According to r2SCAN on r2SCAN+rVV10 geometries, one CO2 molecule in hydrogenated amorphous carbon (a-C:H) with 36% H (modelled as C96H54) (at one cell's lowest site, centred 2.8 Å from the nearest atom of the undisturbed glass, closest contact O to H 2.45 Å) (remark: not checked against measurements; the glass is a bond-switching model; for the intact gas, which may also react with the glass) has a gas insertion energy E<sub>ins</sub> (w.r.t. the free gas, negative for binding) of -0.15 eV. At the PBEsol on r2SCAN geometries level, a single interstitial Mg atom in a-Al<sub>2</sub>O<sub>3</sub> (charge state q = +2, electron chemical potential at midgap, average over the cells' most stable sites) (remark: not checked against measurements; a learned potential made the glass) shows an incorporation energy with respect to bulk Mg of -2.09 eV and an insertion energy relative to an isolated Mg atom of -3.81 eV. According to rev-vdW-DF2 on r2SCAN+rVV10 geometries, one H2 molecule in OSG (SiCOH) with two methyl groups per three Si atoms (modeled as Si<sub>27</sub>C<sub>18</sub>O<sub>45</sub>H<sub>54</sub>) (most stable site in a single supercell, center 2.87 Å from the nearest unperturbed host atom, shortest guest–host distance d(H–H) = 2.73 Å) (remark: not checked against measurements; the glass is a bond-switching model) has a gas insertion energy E<sub>ins</sub> (w.r.t. the free gas, negative for binding) of -0.12 eV. At the r2SCAN level, interstitial oxygen in palladium (Pd) in Fm-3m (energetically preferred site, O with 4 neighboring Pd, referenced to O<sub>2</sub> gas) (remark: this method missed its lab check on heats of solution; run without spin, though r2SCAN would give the crystal moments) shows a heat of solution without zero-point correction of 0.53 eV and a ZPE-corrected solution energy of 0.57 eV.